Calculated properties

Q: What does LAK on r2SCAN geometries give for a Ga atom (with a share of the trapped electrons; neighbours O at 1.83, 1.90 and 1.96 Å; nearest metal Ga at 2.41 Å; 2.01 Å from the defect) at an O vacancy (charge 0; the missing O was bonded to 3 Ga; nearest metals Ga at 1.6 Å, Ga at 2.0 Å, Ga at 2.1 Å, In at 3.3 Å and Ga at 3.4 Å) in amorphous In-Ga oxide (In:Ga = 1:2) (remark: such values missed their lab check; a learned potential made the glass; includes a lasting rearrangement of the glass)?
A: The ⁷¹Ga QCC (C_Q) is -31.8 MHz and the electric field gradient asymmetry parameter is 0.28.

Task: estimate the r2SCAN meta-GGA result for a Ga atom (neighbours O at 1.93, 1.97, 1.98 and 2.00 Å; H at 1.62 Å; nearest metal Ga at 2.99 Å; 1.62 Å from the defect) at an O vacancy with one H 3.2 Å away (charge -1; as H on metal; the missing O was bonded to 3 Ga; the metals nearest to the vacant site are Ga at 1.6 Å, In at 1.8 Å, Ga at 2.1 Å, Ga at 3.1 Å and Ga at 3.4 Å) in amorphous indium gallium oxide with an atomic In:Ga ratio of 1:5 (remark: such values missed their lab check; a learned potential made the glass; metals trap two of the electrons, and in HSE06 such forms are almost never as stable as charge +1).
Answer: ⁷¹Ga QCC (C_Q) -8.5 MHz and electric field gradient asymmetry parameter 0.37

Task: estimate the HSE06 on r2SCAN geometries result for a Ga atom (bonded to 4 O; 3.77 Å from the defect) at an O vacancy holding one H (charge +1; as H on metal; the missing O was bonded to 1 In, 1 Ga and 1 Zn; nearest metals Ga at 1.8 Å, Zn at 1.9 Å, In at 2.3 Å, Ga at 3.2 Å and Ga at 3.5 Å) in a-InGaZnO (In:Ga:Zn = 3:2:1) (remark: such values missed their lab check; a learned potential made the glass).
Answer: ⁷¹Ga QCC (C_Q) -19.0 MHz

Task: estimate the HSE06 on r2SCAN geometries result for a Ga atom (bonded to 5 O at 1.83 to 2.17 Å) in am-Ga2O3 (no defects, quench #8) (remark: such values missed their lab check; a learned potential made the glass; the sign means little, as η is near 1).
Answer: ⁷¹Ga QCC (C_Q) -20.2 MHz

Q: What does r2SCAN meta-GGA give for a Ga atom (with a share of the trapped electrons; neighbours O at 1.86, 1.91 and 1.93 Å; nearest metal Ga at 2.43 Å; 2.82 Å from the defect) at an O vacancy holding one H (charge -1; as H on metal; the missing O was bonded to 1 Ga and 3 Zn; nearest metals Zn at 1.9 Å, Zn at 2.0 Å, Ga at 2.1 Å, Zn at 2.7 Å and Ga at 2.8 Å) in amorphous In-Ga-Zn oxide (In:Ga:Zn = 1:3:6) (remark: such values missed their lab check; a learned potential made the glass; metals trap two of the electrons, and in HSE06 such forms are almost never as stable as charge +1)?
A: The ⁷¹Ga QCC (C_Q) is 22.3 MHz and the electric field gradient asymmetry parameter is 0.11.

Task: estimate the r2SCAN meta-GGA result for a Ga atom (bonded to 4 O at 1.82 to 1.89 Å) in amorphous Ga-Zn oxide (Ga:Zn = 1:2) (defect-free, quenched sample 4) (remark: such values missed their lab check; a learned potential made the glass; the sign means little, as η is near 1).
Answer: ⁷¹Ga QCC (C_Q) -12.8 MHz and electric field gradient asymmetry parameter 0.99

Q: What does HSE06 on r2SCAN geometries give for a Ga atom (bonded to 4 O; 3.41 Å from the defect) at an O vacancy holding two H (charge +2; as one H on metal and a hydroxyl; the missing O was bonded to 2 Ga and 1 Zn; nearest metals Ga at 1.8 Å, Ga at 2.1 Å, Zn at 2.5 Å, Ga at 2.9 Å and Ga at 3.1 Å) in amorphous gallium zinc oxide with an atomic Ga:Zn ratio of 5:1 (remark: such values missed their lab check; a learned potential made the glass; the sign means little, as η is near 1)?
A: The ⁷¹Ga QCC (C_Q) is -24.0 MHz.

Q: What does r2SCAN meta-GGA give for a Ga atom (bonded to 4 O; 3.68 Å from the defect) at interstitial H (charge +1; as a hydroxyl; nearest metals Zn at 2.4 Å, Zn at 2.6 Å, Zn at 3.1 Å, Ga at 3.1 Å and Zn at 3.1 Å) in amorphous gallium zinc oxide with an atomic Ga:Zn ratio of 1:5 (remark: such values missed their lab check; a learned potential made the glass)?
A: The ⁷¹Ga QCC (C_Q) is -12.7 MHz and the electric field gradient asymmetry parameter is 0.77.

Q: What does LAK on r2SCAN geometries give for a Ga atom (neighbours O at 1.84, 1.89 and 1.91 Å; H at 1.55 Å; nearest metal Zn at 2.95 Å; 1.55 Å from the defect) at an O vacancy holding one H (charge +1; as H on metal; the missing O was bonded to 1 In and 2 Ga; nearest metals Ga at 1.8 Å, Ga at 2.2 Å, In at 3.3 Å, In at 3.4 Å and Ga at 3.5 Å) in a-InGaZnO (In:Ga:Zn = 1:2:1) (remark: such values missed their lab check; a learned potential made the glass)?
A: The ⁷¹Ga QCC (C_Q) is -28.7 MHz and the electric field gradient asymmetry parameter is 0.19.

Task: estimate the HSE06 on r2SCAN geometries result for a Ga atom (bonded to 4 O at 1.83 to 1.88 Å) in a-InGaZnO (In:Ga:Zn = 2:1:3) (no defects, quench #3) (remark: such values missed their lab check; a learned potential made the glass).
Answer: ⁷¹Ga QCC (C_Q) 12.8 MHz

Q: What does r2SCAN meta-GGA give for a Ga atom (with a share of the trapped electrons; neighbours O at 1.86, 1.94 and 2.00 Å; nearest metal Zn at 2.47 Å; 1.85 Å from the defect) at an O vacancy (charge 0; the missing O was bonded to 2 Ga and 1 Zn; nearest metals Zn at 1.5 Å, Ga at 1.8 Å, Ga at 2.1 Å, Zn at 3.1 Å and Zn at 3.3 Å) in a-InGaZnO (In:Ga:Zn = 1:1:2) (remark: such values missed their lab check; a learned potential made the glass; includes a lasting rearrangement of the glass)?
A: The ⁷¹Ga QCC (C_Q) is -19.4 MHz and the electric field gradient asymmetry parameter is 0.26.

Q: What does LAK on r2SCAN geometries give for a Ga atom (bonded to 4 O; to 5 O without the defect; 2.94 Å from the defect) at an O vacancy (charge +2; the missing O was bonded to 1 In and 2 Ga; nearest metals Ga at 1.7 Å, Ga at 1.8 Å, In at 2.1 Å, Ga at 2.9 Å and Ga at 3.2 Å) in amorphous indium gallium oxide with an atomic In:Ga ratio of 1:1 (remark: such values missed their lab check; a learned potential made the glass; includes a lasting rearrangement of the glass)?
A: The ⁷¹Ga QCC (C_Q) is 15.2 MHz.

Q: What does HSE06 on r2SCAN geometries give for a Ga atom (bonded to 5 O at 1.89 to 2.05 Å) in a-InGaZnO (In:Ga:Zn = 1:4:1) (no defects, quench #7) (remark: such values missed their lab check; a learned potential made the glass)?
A: The ⁷¹Ga QCC (C_Q) is 16.4 MHz.

Q: What does r2SCAN meta-GGA give for a Ga atom (bonded to 4 O; to 5 O without the defect; 3.83 Å from the defect) at an O vacancy (charge +2; the missing O was bonded to 1 In, 1 Ga and 1 Zn; nearest metals Zn at 1.7 Å, Ga at 1.9 Å, In at 2.3 Å, Ga at 3.5 Å and Ga at 3.8 Å) in a-InGaZnO (In:Ga:Zn = 2:3:1) (remark: such values missed their lab check; a learned potential made the glass)?
A: The ⁷¹Ga QCC (C_Q) is 22.4 MHz and the electric field gradient asymmetry parameter is 0.24.

Q: What does HSE06 on r2SCAN geometries give for a Ga atom (bonded to 5 O at 1.85 to 2.17 Å) in amorphous indium gallium oxide with an atomic In:Ga ratio of 3:1 (no defects, quench #8) (remark: such values missed their lab check; a learned potential made the glass; the sign means little, as η is near 1)?
A: The ⁷¹Ga QCC (C_Q) is 14.5 MHz.

Task: estimate the r2SCAN meta-GGA result for a Ga atom (bonded to 4 O; to 5 O without the defect; 2.37 Å from the defect) at an O vacancy (charge +2; the missing O was bonded to 3 In and 1 Ga; nearest metals In at 2.2 Å, In at 2.3 Å, Ga at 2.4 Å, In at 2.5 Å and In at 3.3 Å) in a-InGaZnO (In:Ga:Zn = 2:1:1) (remark: such values missed their lab check; a learned potential made the glass; the sign means little, as η is near 1).
Answer: ⁷¹Ga QCC (C_Q) -14.4 MHz and electric field gradient asymmetry parameter 0.99

Task: estimate the r2SCAN meta-GGA result for a Ga atom (bonded to 4 O at 1.81 to 1.91 Å) (the higher in coupling of 2 such) in amorphous Ga-Zn oxide (Ga:Zn = 2:1) (defect-free, quenched sample 7) (remark: such values missed their lab check; a learned potential made the glass).
Answer: ⁷¹Ga QCC (C_Q) 15.2 MHz and electric field gradient asymmetry parameter 0.81

Q: What does r2SCAN meta-GGA give for a Ga atom (bonded to 5 O; 3.94 Å from the defect) at an O vacancy holding one H (charge +1; as H on metal; the missing O was bonded to 2 In and 1 Ga; nearest metals Ga at 1.7 Å, In at 2.4 Å, In at 2.6 Å, In at 3.3 Å and In at 3.6 Å) in amorphous In-Ga-Zn oxide (In:Ga:Zn = 4:1:1) (remark: such values missed their lab check; a learned potential made the glass)?
A: The ⁷¹Ga QCC (C_Q) is -11.1 MHz and the electric field gradient asymmetry parameter is 0.69.

Q: What does r2SCAN meta-GGA give for a Ga atom (bonded to 4 O; 2.41 Å from the defect) at interstitial H (charge +1; as a hydroxyl; nearest metals Ga at 2.4 Å, Zn at 2.4 Å, Ga at 3.0 Å, Zn at 3.1 Å and Zn at 3.5 Å) in amorphous gallium zinc oxide with an atomic Ga:Zn ratio of 1:1 (remark: such values missed their lab check; a learned potential made the glass; the sign means little, as η is near 1)?
A: The ⁷¹Ga QCC (C_Q) is 16.4 MHz and the electric field gradient asymmetry parameter is 0.91.

Task: estimate the r2SCAN meta-GGA result for a Ga atom (bonded to 4 O; 3.91 Å from the defect) at interstitial H (charge -1; as H on metal; nearest metals Zn at 1.8 Å, In at 2.0 Å, Zn at 2.0 Å, Ga at 3.1 Å and Zn at 3.6 Å) in a-InGaZnO (In:Ga:Zn = 1:3:2) (remark: such values missed their lab check; a learned potential made the glass; usually not the lowest form at this charge; includes a lasting rearrangement of the glass).
Answer: ⁷¹Ga QCC (C_Q) 16.9 MHz and electric field gradient asymmetry parameter 0.35

Q: What does r2SCAN meta-GGA give for a Ga atom (bonded to 4 O; 3.74 Å from the defect) at an O vacancy with one H 2.7 Å away (charge -1; as H on metal; the missing O was bonded to 1 In and 3 Zn; the metals nearest to the vacant site are In at 1.4 Å, Zn at 2.2 Å, Zn at 2.4 Å, Zn at 3.0 Å and In at 3.2 Å) in am-InGaZnO4 (remark: such values missed their lab check; a learned potential made the glass; metals trap two of the electrons, and in HSE06 such forms are almost never as stable as charge +1; includes a lasting rearrangement of the glass)?
A: The ⁷¹Ga QCC (C_Q) is -21.5 MHz and the electric field gradient asymmetry parameter is 0.59.

Q: What does LAK on r2SCAN geometries give for a Ga atom (neighbours O at 1.80, 1.89 and 1.90 Å; H at 1.60 Å; nearest metal Zn at 3.05 Å; 1.6 Å from the defect) at an O vacancy holding one H (charge -1; as H on metal; the missing O was bonded to 3 In and 1 Ga; nearest metals In at 2.0 Å, Ga at 2.1 Å, In at 2.2 Å, In at 2.2 Å and Zn at 3.3 Å) in a-InGaZnO (In:Ga:Zn = 3:1:2) (remark: such values missed their lab check; a learned potential made the glass; it may ionize in a larger cell; metals trap two of the electrons, and in HSE06 such forms are almost never as stable as charge +1)?
A: The ⁷¹Ga QCC (C_Q) is 26.5 MHz and the electric field gradient asymmetry parameter is 0.71.

Q: What does LAK on r2SCAN geometries give for a Ga atom (bonded to 4 O; 2.97 Å from the defect) at an O vacancy holding one H (charge -1; as H on metal; the missing O was bonded to 2 In and 1 Ga; nearest metals Ga at 1.6 Å, In at 1.9 Å, In at 2.4 Å, In at 3.1 Å and Ga at 3.1 Å) in amorphous indium gallium oxide with an atomic In:Ga ratio of 2:1 (remark: such values missed their lab check; a learned potential made the glass; metals trap two of the electrons, and in HSE06 such forms are almost never as stable as charge +1; the sign means little, as η is near 1)?
A: The ⁷¹Ga QCC (C_Q) is 17.7 MHz.